A N_O center (site 1 of 3) in Na₅MnO₄ [Pmn2₁] (12.5% N substitution) was studied in HSE03 (remark: doubtful), where its calculated largest energy gap near the Fermi level equals 1.625 eV.